Formula, Symmetry, Case, Method, Density of states within about 0.2 eV of the Fermi level [states/eV per atom]
La3P2S(11-20) slab, P-3m1, 4.2 Å thick, WC, 0.369